DFT results

CuAuO2 [P63/mmc], (10-10) surface, 12.9 Å film by optPBE-vdW → density of states within about 0.2 eV of the Fermi level 0.827 states/eV per atom, spin polarisation near the Fermi level 2.30 %, largest spin moment on one atom 0.421 μB
SrRu2Ge2 [I4/mmm, no. 139], (101) slab, 4.0-Å-thick slab by GGA-PBEsol → density of states within about 0.2 eV of the Fermi level 0.948 states/eV per atom